Simulation summary

At the r2SCAN level, Ti2NiAu (space group P4mm) shows a density of states within about 0.2 eV of the Fermi level of 0.698 states/eV per atom and a mean Fermi velocity of 2.949 10⁵ m/s.